Computed values

[PBEsol] TiCu2Na2Te4 in C2/m, monoclinic: lowest zone-center optical phonon frequency (negative if imaginary) = 23.82 1/cm
[vdW-DF3-opt1] ordered Cd0.75Zn0.25O in P-43m, cubic, +1% biaxial strain parallel to (110): lowest zone-center optical phonon frequency (negative if imaginary) = 70.16 1/cm